crystal & space group & system & theory & remark & result \\
\hline
BiBa$_{4}$AsO$_{8}$ & Cmmm, no. 65 & +1.5% uniaxial strain along [100], other dimensions held & r²SCAN-L & - & energy relative to the unstrained structure 1.479 meV/atom; uniaxial tensile stress (negative in compression) 2.346 GPa \\
AlGaSc$_{2}$N$_{4}$ & P4/mmm, no. 123 & -1.2% biaxial strain in the (001) plane & r2SCAN & - & energy relative to the unstrained structure 4.392 meV/atom; direction-averaged in-plane stress σ$_{ip}$ (positive for tension) -5.631 GPa \\
ZrTiS4 & P-3m1 & -0.75% biaxial strain in the (0001) plane & r²SCAN+D3(BJ) & - & energy relative to the unstrained structure 1.477 meV/atom; direction-averaged in-plane stress σ$_{ip}$ (positive for tension) -1.346 GPa \\
TiGeO$_{4}$ & I$\bar{4}$m2, no. 119 & +2.4% biaxial strain in the (001) plane, other dimensions held & rigid-ion Morse (force field) & - & energy relative to the unstrained structure 19.39 meV/atom; direction-averaged in-plane stress σ$_{ip}$ (positive for tension) 11.13 GPa \\
Hf$_{2}$ZrCaO$_{7}$ & C2, no. 5 & +2% biaxial strain in the (001) plane, other dimensions held & PET-MAD-S 1.6 (machine-learned potential) & - & energy relative to the unstrained structure 10.09 meV/atom; direction-averaged in-plane stress σ$_{ip}$ (positive for tension) 5.071 GPa \\
hexagonal perovskite barium nickelate & - & +1% biaxial strain in the (0001) plane & PBEsol & - & energy relative to the unstrained structure 1.743 meV/atom; direction-averaged in-plane stress σ$_{ip}$ (positive for tension) 2.116 GPa \\
orthorhombic tridymite (silica) & C222$_{1}$, no. 20 & -1% uniaxial strain along [001] & MACE-MPA-0 (machine-learned potential) & - & energy relative to the unstrained structure 0.330 meV/atom; uniaxial tensile stress (negative in compression) -0.655 GPa \\
HgCN2 & P21/c & +3% biaxial strain in the (010) plane, other dimensions held & rVV10 & - & energy relative to the unstrained structure 7.197 meV/atom; direction-averaged in-plane stress σ$_{ip}$ (positive for tension) 2.209 GPa \\
Pt$_{2}$Mn$_{3}$ & P4/mmm, no. 123 & -2% uniaxial strain along [100] & PET-OMat-S (machine-learned potential) & not the ground state & energy relative to the unstrained structure 2.563 meV/atom; uniaxial tensile stress (negative in compression) -2.927 GPa \\
3R-indium monoselenide & - & +1.5% shear strain between [1-100] and [0001] & rVV10 & - & energy relative to the unstrained structure 0.221 meV/atom; shear stress τ 0.157 GPa \\
Ga$_{4}$Te$_{3}$Se & P3m1, no. 156 & +2.25% shear strain between [0001] and [11-20] & r²SCAN+D3(BJ) & - & energy relative to the unstrained structure 0.380 meV/atom; shear stress τ 0.183 GPa \\
AlScN$_{2}$ & I4$_{1}$/amd, no. 141 & +1.5% biaxial strain in the (001) plane, other dimensions held & r2SCAN & - & energy relative to the unstrained structure 6.269 meV/atom; direction-averaged in-plane stress σ$_{ip}$ (positive for tension) 6.820 GPa \\